Calculated properties

GGA-PBEsol predicts that CoZr2As2 [P63/mmc] (remark: the magnetic order is undecided) has a net spin moment of 0.11 Bohr magnetons per atom.

r²SCAN gives Mg2Ti3Rh2AuIn3 [I-4m2] a net spin moment of 0.00 Bohr magnetons per atom.

r²SCAN gives LiKC12 [P6/mmm] a net spin moment of 0.00 Bohr magnetons per atom.

r2SCAN+D4 gives TaTiTe4 [P2/m] a net spin moment of 0.00 Bohr magnetons per atom.

HSE06+D3 gives PbLi2SiTe4 [I-42m] a net spin moment of 0.00 Bohr magnetons per atom.

optB86b-vdW predicts that PbCN2 [R-3m] has a net spin moment of 0.00 Bohr magnetons per atom.

r²SCAN predicts that AuCa4Te3 [Pm-3m] has a net spin moment of 0.12 Bohr magnetons per atom.

optB88-vdW gives Na4Bi2O [P2/m] a net spin moment of 0.00 Bohr magnetons per atom.

r2SCAN+U predicts that Mn2CoKO6 [C2/m] (remark: the magnetic order is undecided) has a net spin moment of 0.60 Bohr magnetons per atom.

GGA-PBEsol gives HfTiAlN [P63mc] a net spin moment of 0.00 Bohr magnetons per atom.

r2SCAN+rVV10 gives WAg2Se4 [I-42m] a net spin moment of 0.00 Bohr magnetons per atom.

r²SCAN predicts that BeIr2LaSi [I4mm] has a net spin moment of 0.00 Bohr magnetons per atom.

r²SCAN predicts that Si2CN4 [Cmc21] has a net spin moment of 0.00 Bohr magnetons per atom.

r²SCAN predicts that NbCa4Li3Si4 [P-43m] has a net spin moment of 0.00 Bohr magnetons per atom.

r²SCAN gives WB [P-6m2] a net spin moment of 0.00 Bohr magnetons per atom.

r2SCAN+rVV10 predicts that Hg2TeI2 [P212121] has a net spin moment of 0.00 Bohr magnetons per atom.